DFT (r2SCAN) predicts that NbNiIrAl (I$\bar{4}$m2) has a Ni quadrupolar coupling constant C$_Q$ (absolute value) of 27.5 MHz, a highest NQR transition frequency for Ni of 13.7 MHz, a main component V$_{zz}$ of the EFG tensor at Al of 1.38 ×10²¹ V/m², an Al-site field-gradient asymmetry parameter of 0.00, an Al quadrupolar coupling constant C$_Q$ (absolute value) of 4.89 MHz and a highest NQR transition frequency for Al of 1.47 MHz.
DFT (r2SCAN) predicts that Ba2ZnB2S6 (C2/m) has a Zn quadrupolar coupling constant C$_Q$ (absolute value) of 32.8 MHz, a highest NQR transition frequency for Zn of 9.81 MHz, a main component V$_{zz}$ of the EFG tensor at B of 2.49 ×10²¹ V/m², a B-site field-gradient asymmetry parameter of 0.14, a B quadrupolar coupling constant C$_Q$ (absolute value) of 2.44 MHz and a highest NQR transition frequency for B of 1.22 MHz.
r2SCAN+rVV10 predicts that La3As2S (Immm) has a S quadrupolar coupling constant C$_Q$ (absolute value) of 0.699 MHz and a highest NQR transition frequency for S of 0.401 MHz.
DFT (r2SCAN) predicts that MgHfZrIn (P4/nmm) has a Hf quadrupolar coupling constant C$_Q$ (absolute value) of 374 MHz, a highest NQR transition frequency for Hf of 80.2 MHz, a main component V$_{zz}$ of the EFG tensor at Zr of -0.57 ×10²¹ V/m², a Zr-site field-gradient asymmetry parameter of 0.00, a Zr quadrupolar coupling constant C$_Q$ (absolute value) of 2.45 MHz and a highest NQR transition frequency for Zr of 0.734 MHz.
DFT (r2SCAN) gives Ca$_4$As$_2$N (I4/mmm) a N quadrupolar coupling constant C$_Q$ (absolute value) of 0.720 MHz and a highest NQR transition frequency for N of 0.540 MHz.
r2SCAN+rVV10 predicts that BaSr$_2$MnSe$_4$ (Cmcm) has a Sr quadrupolar coupling constant C$_Q$ (absolute value) of 17.2 MHz, a highest NQR transition frequency for Sr of 2.85 MHz, a main component V$_{zz}$ of the EFG tensor at Mn of -1.02 ×10²¹ V/m², a Mn-site field-gradient asymmetry parameter of 0.83, a Mn quadrupolar coupling constant C$_Q$ (absolute value) of 8.15 MHz and a highest NQR transition frequency for Mn of 2.22 MHz.
DFT (r2SCAN) predicts that LaCu$_2$GaSn (P4/nmm) has a Ga quadrupolar coupling constant C$_Q$ (absolute value) of 20.7 MHz, a highest NQR transition frequency for Ga of 10.3 MHz, a main component V$_{zz}$ of the EFG tensor at Sn of 5.02 ×10²¹ V/m² and a Sn-site field-gradient asymmetry parameter of 0.00.
DFT (r2SCAN) gives Zr$_6$InBi (Amm2) a Bi quadrupolar coupling constant C$_Q$ (absolute value) of 87.9 MHz and a highest NQR transition frequency for Bi of 14.0 MHz.
r2SCAN+rVV10 predicts that C13H17BrCl2N2OPtS (P-1) has a S quadrupolar coupling constant C$_Q$ (absolute value) of 13.7 MHz, a highest NQR transition frequency for S of 7.25 MHz, a main component V$_{zz}$ of the EFG tensor at Br of 72.7 ×10²¹ V/m², a Br-site field-gradient asymmetry parameter of 0.08, a Br quadrupolar coupling constant C$_Q$ (absolute value) of 542 MHz and a highest NQR transition frequency for Br of 271 MHz.
r2SCAN+rVV10 predicts that Pb$_3$S$_2$Cl$_2$ (C2/m) has a Cl quadrupolar coupling constant C$_Q$ (absolute value) of 6.95 MHz and a highest NQR transition frequency for Cl of 3.51 MHz.
DFT (r2SCAN) gives La$_2$MgRh$_3$As$_4$ (P$\bar{4}$m2) a Mg quadrupolar coupling constant C$_Q$ (absolute value) of 0.276 MHz and a highest NQR transition frequency for Mg of 0.083 MHz.
r2SCAN+rVV10 gives LiTcO$_4$·3H$_2$O (P6$_3$mc) a Tc quadrupolar coupling constant C$_Q$ (absolute value) of 2.15 MHz, a highest NQR transition frequency for Tc of 0.359 MHz, a main component V$_{zz}$ of the EFG tensor at H of 3.80 ×10²¹ V/m², a H-site field-gradient asymmetry parameter of 0.12, a H quadrupolar coupling constant C$_Q$ (absolute value) of 0.262 MHz and a highest NQR transition frequency for H of 0.205 MHz.
DFT (r2SCAN) gives ZrTi$_2$S (Pnma) a Ti quadrupolar coupling constant C$_Q$ (absolute value) of 19.1 MHz, a highest NQR transition frequency for Ti of 4.04 MHz, a main component V$_{zz}$ of the EFG tensor at S of -0.95 ×10²¹ V/m², a S-site field-gradient asymmetry parameter of 0.60, a S quadrupolar coupling constant C$_Q$ (absolute value) of 1.60 MHz and a highest NQR transition frequency for S of 0.846 MHz.
r2SCAN+U+rVV10 predicts that BaMnH$_2$Cl$_8$ (C2/m) has a Mn quadrupolar coupling constant C$_Q$ (absolute value) of 14.1 MHz, a highest NQR transition frequency for Mn of 4.11 MHz, a main component V$_{zz}$ of the EFG tensor at H of 1.14 ×10²¹ V/m², a H-site field-gradient asymmetry parameter of 0.05, a H quadrupolar coupling constant C$_Q$ (absolute value) of 0.079 MHz and a highest NQR transition frequency for H of 0.060 MHz.
DFT (r2SCAN) gives SrPd$_2$Ag$_3$ (P6/mmm) a Pd quadrupolar coupling constant C$_Q$ (absolute value) of 78.5 MHz, a highest NQR transition frequency for Pd of 23.6 MHz, a main component V$_{zz}$ of the EFG tensor at Ag of 10.5 ×10²¹ V/m² and an Ag-site field-gradient asymmetry parameter of 0.55.
DFT (r2SCAN) gives SrEuTiO$_4$ (I4mm) a Eu quadrupolar coupling constant C$_Q$ (absolute value) of 241 MHz, a highest NQR transition frequency for Eu of 72.2 MHz, a main component V$_{zz}$ of the EFG tensor at Ti of 1.46 ×10²¹ V/m², a Ti-site field-gradient asymmetry parameter of 0.00, a Ti quadrupolar coupling constant C$_Q$ (absolute value) of 8.75 MHz and a highest NQR transition frequency for Ti of 1.87 MHz.